Computed values

With transition-state theory on rev-vdW-DF2//r2SCAN+rVV10, we obtain for (ethylcyclopentadienyl)(pyrrolyl)ruthenium adsorbed on a full inhibitor layer of bis(dimethylamino)dimethylsilane (bound by SiMe2(NMe2)2 → SiC4H12N* + C2H6N*; 1.1 per nm²) on clean TiN(100) surface (1.78 nm² cell) (remark: not checked against measurements; its electronic state is in doubt; with estimated vibrations) a base-10 logarithm of the rate constant for desorption of the intact molecule in s⁻¹ at 150 °C of 12.9.
With transition-state theory on optB88-vdW//r2SCAN+rVV10, we obtain for the reaction [C6H5O]* + MoCl5 → Cl* + [C6H5O]MoCl4 at a full inhibitor layer of phenol (bound by phenol + OH* → C6H5O* + H2O; 4.1 per nm²), less one molecule per cell, on amorphous SiO2 with 4.1 OH per nm² (1.45 nm² cell, gas at 10 Pa) (remark: not checked against measurements; one patch of a glass that a learned potential made; the slab has a lower form; with estimated vibrations) an Arrhenius activation energy for product desorption into the gas phase at 400 °C of 1.15 eV and a 400 °C desorption rate constant of the gaseous product, as log10(k/s⁻¹) of 11.0.
Calculations on the reaction C2H5S* + H2 → EtSH + H* at a full inhibitor layer of ethanethiol (bound by EtSH → C2H5S* + ½ H2; 6.1 per nm²) on bare W(110) (1.48 nm² cell) with r2SCAN+rVV10 (remark: an unconfirmed saddle; the saddle covers only an earlier part of the step) yield a lower limit on the imaginary-mode wavenumber at the TS of 353 cm^-1 and a zero-point vibrational energy (ZPVE) correction to the transition-state energy vs separated reactants of 0.12 eV.
Calculations on the reaction [C7H5O2]* + HfCl4 → Cl* + [C7H5O2]HfCl3* at a full inhibitor layer of benzoic acid (bound by PhCOOH + OH* → C7H5O2* + H2O; 5.0 per nm²), less one molecule per cell, on a-HfO2 slab with 6.7 surface OH per nm² (1.19 nm² cell, gas at 10 Pa) with transition-state theory on HSE06-D3(BJ)//r2SCAN+rVV10 (remark: not checked against measurements; an unconfirmed saddle; in the adsorbed product the ligand only bridges to the surface; one patch of a glass that a learned potential made; other bonds change too; the product can fall back, so it assumes a further step that takes 1 s; with estimated vibrations) yield a log10(r_net / s⁻¹) per site at 150 °C, competing reactions neglected of -9.9, a log10(r_net / s⁻¹) per site at 250 °C, competing reactions neglected of -10.6 and a log10(r_net / s⁻¹) per site at 350 °C, competing reactions neglected of -11.0.
Calculations on tricarbonyl(trimethylenemethane)ruthenium adsorbed on a full inhibitor layer of (dimethylamino)trimethylsilane (bound by SiMe3(NMe2) → SiC3H9* + C2H6N*; 1.1 per nm²) on (2×2)-O/Ru(0001) with 1/4 ML of O at hcp sites (1.76 nm² cell) with transition-state theory on r2SCAN+rVV10 (remark: not checked against measurements; the inhibitors move aside, over an unknown barrier; with estimated vibrations) yield an Arrhenius activation energy for molecular desorption (250 °C) of 2.21 eV, a log10 of the pre-exponential factor for molecular desorption in s⁻¹ at 250 °C of 20.7, a base-10 logarithm of the rate constant for desorption of the intact molecule in s⁻¹ at 150 °C of -5.7, a base-10 logarithm of the rate constant for desorption of the intact molecule in s⁻¹ at 250 °C of -0.6 and a base-10 logarithm of the rate constant for desorption of the intact molecule in s⁻¹ at 350 °C of 2.8.
With r2SCAN+rVV10, we obtain for the reaction [C6H5N]H* + SiH2(NEt2)2 → [C6H5N]SiH2(NEt2)* + HNEt2 (SiH2(NEt2)2 = bis(diethylamino)silane) at a full inhibitor layer of aniline (bound by aniline → C6H6N* + ½ H2; 5.4 per nm²), less one molecule per cell, on clean copper (111) surface (1.48 nm² cell) (remark: an unconfirmed saddle) a Bader charge on the reacting H atom in the transition state of 0.50 e and a Bader charge on the reacting Si atom in the transition state of 2.98 e.